Computed values

CH3NHCH_ads on molybdenum (110) by rev-vdW-DF2 => shortest bond from adsorbate C to surface Mo 2.14 Å, shortest bond from adsorbate H to surface Mo 2.05 Å, shortest bond from adsorbate N to surface Mo 2.25 Å, longest C-H bond length within the adsorbate 1.16 Å, longest C-N bond length within the adsorbate 1.47 Å, N-H bond length within the adsorbate 1.02 Å
acetic acid adsorbed on bare β-Mo2N(001), coverage 0.69 per nm², intact by vdW-DF2 (remark: the surface is metastable, as it has a lower form) => shortest bond from adsorbate C to surface Mo 2.33 Å